DFT results

Wulff shape of rock salt (Fm-3m) ZnO, bare, built from the faces (100), (110) | r2SCAN+rVV10 (remark: not checked against measurements) | percentage of surface area on (100) facets 100 % | percentage of surface area on (110) facets 0.0 %
Wulff shape of θ (C2/m) Al2O3, with water at a chemical potential of -1.0 eV from a free molecule's energy at 0 K, built from the faces (-201), (001), (010), (100) | r2SCAN+rVV10 (remark: not checked against measurements) | percentage of surface area on (100) facets 18 % | percentage of surface area on (001) facets 29 % | percentage of surface area on (-201) facets 27 % | percentage of surface area on (010) facets 26 %